Simulation summary

rhombohedral CuFeO6Sb2 [R3, #146]; PBEsol; volume: 13.2 Å³/atom
orthorhombic CdSn2Te3 [Fmmm, #69]; HSE06; volume: 30.7 Å³/atom
orthorhombic NiO3Se [Pnma, #62]; PET-OMat-S (machine-learned potential) (remark: not the ground state); volume: 11.4 Å³/atom
trigonal CuPdSn2 [P-3m1, #164]; MACE-MPA-0 (machine-learned potential); volume: 20.1 Å³/atom
orthorhombic Ba2Br2MgS2 [Fmmm, #69]; r2SCAN; volume: 29.4 Å³/atom
orthorhombic Cl3CrCs2I3In [Fmm2, #42]; r2SCAN; volume: 37.0 Å³/atom
L12 NbRu3 [Pm-3m, #221]; PBEsol; volume: 14.3 Å³/atom
tetragonal As3BGa2 [I-4m2, #119]; r2SCAN+D3(BJ); volume: 19.3 Å³/atom
rhombohedral Li2O6TeTi [R3, #146]; PBEsol; volume: 10.7 Å³/atom
tetragonal Pb3SeSn2Te4 [I4/mmm, #139]; PBEsol; volume: 31.5 Å³/atom
orthorhombic Al4Cu4InSc4Sn3 [Immm, #71]; r2SCAN; volume: 17.8 Å³/atom
orthorhombic ordered InP0.5Sb0.5 [Ima2, #46]; PET-MAD-S 1.6 (machine-learned potential); volume: 30.1 Å³/atom